Calculations on an O vacancy near the interface of SiO₂ on Si-strained Si₀.₅Ge₀.₅(001) (0.9 Å into the Si0.5Ge0.5 from interface 1, total charge 0, reaction: Si-Si + HF → Si-F + H-Si) with HSE (remark: one path at one site in one model; not checked against measurements) yield an energy at the top of the minimum-energy path relative to the unreacted neutral site and isolated HF of 0.95 eV and a final-state energy relative to the isolated neutral site and gas-phase HF of -1.46 eV.
Calculations on Rh(100) slab with a CH adsorbate layer (1.16 nm² of surface per periodic cell) with r²SCAN+rVV10//rev-vdW-DF2 yield an average formation energy per adsorbate with respect to CH₄ and H₂ gases, 10.3 adsorbates/nm² of 0.77 eV, an average formation energy per adsorbate with respect to CH₄ and H₂ gases, 12.0 adsorbates/nm² of 0.99 eV and an average formation energy per adsorbate with respect to CH₄ and H₂ gases, 13.8 adsorbates/nm² of 1.20 eV.